Calculated properties

formula; space group; system; theory; calculated band-gap energy [eV]; observed
Sr2CuF6; Cmce; -; B1WC; 4.4; -
chalcopyrite CdSnP2; I-42d; +5.4% shear strain between [110] and [001]; HSE06; 1.0; unstrained CdSnP2 (chalcopyrite, I-42d): band gap 1.17 eV
KBrI₆; C2/m; -; HSE06; 1.9; -
BaPdBiO₆ (barium palladium bismuth oxide); P312; -; r2SCAN; 0.0; -
Zn3SnHg2S6; P1; -; HSE06; 1.4; -
Y₆WS₁₂ (yttrium tungsten sulfide); R3̄; -1.6% biaxial strain parallel to (0001); HSE06; 1.3; -
intermetallic MnCo₃; P6₃/mmc; -2% biaxial strain parallel to (0001); r2SCAN-L; 0.0; -
Si₂S₃Se; P1; ordered variant in P1; RS-DDH; 4.4; -